First-principles data

Within r²SCAN, the 180° DW on (010) in o-ZrO2 (Pca21) (with the tetragonal pattern kept and the polar layers in register, at -1% biaxial strain across the polar axis) (remark: not checked against measurements) is found to have a γ_DW of 309.9 mJ/m², a rigid-wall hopping barrier for one step, O staying in its cation tetrahedron of 35.7 mJ/m² and a change of P across the DW, with O remaining inside its cation tetrahedron of 110.6 μC/cm2.